Q: What does DD-PBE0 on HSE06 geometries give for a strontium–hydrogen defect pair (Sr_Hf–H_i) in ferroelectric orthorhombic HfO2 (charge 0, spin 1/2, about C1 symmetry, nucleus: O with 1 O at 2.06 Å, 2 Hf at 2.08 to 2.09 Å and 1 Sr at 2.32 Å, with the most spin) (remark: this charge is never the stable one; the electron may be partly the host's own)?
A: The isotropic ¹⁷O hyperfine constant A_iso is -53.7 MHz, the ¹⁷O dipolar hyperfine coupling T (A∥ = a_iso + 2T) is -95.0 MHz, the C_Q(¹⁷O) is -9.64 MHz and the integrated spin magnetization in the atom's Voronoi volume is 0.584 electrons.